## Rh2Ga2Ge (P-3m1, No. 164), lead-on-gallium substitution, substitution level 1/12
DFT-r2SCAN results
length of lattice vector a: 4.178 Å
unit cell dimension c: 5.269 Å
mean dopant-site bond length (CN = 11): 2.964 Å
relative change in mean atomic volume: 2.776 %

## Sr4Cu2Al3 (C2/m, No. 12)
DFT-PBEsol results
length of lattice vector a: 16.70 Å
unit-cell edge length b: 4.009 Å
unit cell dimension c: 7.723 Å
density: 3.787 g cm⁻³
average nearest-neighbor distance: 2.823 Å
lattice angle β of the conventional cell: 108.7 °